Ga₄SnSb₂Te (space group I4̄2m), 8 GPa by r2SCAN meta-GGA -> mean atomic volume 26.0 Å³ per atom
Rb₂H₂S (space group I4/mmm) by GGA-PBEsol -> calculated band gap Eg 2.94 eV